First-principles data

Q: What does DFT-HSE06 give for a (110) film of LiCaCoH6 (about 9 Å thick, with F for the outermost H)?
A: The ionization energy is 6.68 eV.